Simulation summary

Formula; Case; Theory; Remark; Result
SiO2-on-silicon system with (001) substrate orientation; "Si dangling bond (backed by three Si) (charge -1; 0.5 Å into the Si from the interface; nearest its centre are Si at 0.0 Å, Si at 2.3 Å and Si at 2.4 Å) in a stack"; PBEsol on HSE06 geometries; "atoms' shifts narrowly missed their lab check; one small model of the interface"; "change in O 1s binding energy on introducing the defect (initial-state model, 2-atom average at 3.9 Å from the defect centre) -0.29 eV; initial-state contribution to the defect-induced Si 2p binding-energy shift of an atom 4.0 Å from the defect's center -0.38 eV"
amorphous HfO2 film on amorphous In3GaZn2O8; "O vacancy (charge 0; 0.4 Å into the amorphous HfO2 from the interface; nearest its centre are Zn at 1.7 Å, In at 1.9 Å and Hf at 2.3 Å) in a stack"; PBEsol on HSE06 geometries; "atoms' shifts narrowly missed their lab check; one small model of the interface"; "initial-state contribution to the defect-induced O 1s binding-energy shift of an atom 2.6 Å from the defect's center 0.00 eV; initial-state contribution to the defect-induced O 1s binding-energy shift of an atom 2.8 Å from the defect's center 0.02 eV; defect-induced O 1s BE shift without final-state effects (one atom 2.9 Å from the defect center, lower signed value of the 2 site types there) -0.14 eV; initial-state O 1s BE shift due to the defect for the atom with the higher of 2 distinct values 2.9 Å from its center -0.06 eV; initial-state contribution to the defect-induced O 1s binding-energy shift of an atom 3.2 Å from the defect's center -0.27 eV; initial-state contribution to the defect-induced O 1s binding-energy shift of an atom 3.4 Å from the defect's center -0.24 eV"